{"compound": "AlGa2LaSb4", "space_group": "C2/m", "method": "r2SCAN", "avg. NN distance at the La site (8 neighbors) [Å]": 3.245}